r²SCAN+rVV10 run on monoclinic TaSb2(001)/monoclinic As2Se3(010) interface finished: shortest distance across = 2.47 Å, interface dipole = -1.07 eV